Calculated properties

Hg$_{2}$SiTe$_{4}$ (I$\bar{4}$2m), neutral Si vacancy (VSi), vs. pure elements, 35 atoms/cell | DFT-LDA (remark: doubtful: it includes the strain energy of another functional's geometry) | ΔE$_{f}$ 2.93 eV
Hf$_{2}$CBi (P6$_{3}$/mmc) | r2SCAN meta-GGA | formation enthalpy -0.69 eV/atom
Hf$_{3}$IrAl$_{3}$Si$_{2}$(10$\bar{1}$0) surface (P$\bar{6}$2m), 22.7 Å thick layer | PET-OMat-S (machine-learned potential) | γ$_{surf}$ 1.56 J/m²
Ga$_{2}$S$_{3}$ (I4$_{1}$md) | DFT (PBEsol) | C$_{44}$ 20.77 GPa | ν (Hill average) 0.249 | longitudinal wave speed c$_{L}$ in a polycrystal 4.103 km s⁻¹ | aggregate shear-wave velocity V$_{S}$ 2.372 km s⁻¹ | Debye temperature Θ$_{D}$ from the average sound velocity 270.6 K